Compound & Symmetry & Functional & Average volume per atom [A^3/atom] \\
\hline
Cu3Ge4O10(OH)2 & P-1 & r²SCAN+U+rVV10 & 11.3 \\
Cu₂O₄Si & I4₁/amd, No. 141 & r²SCAN+U & 10.2 \\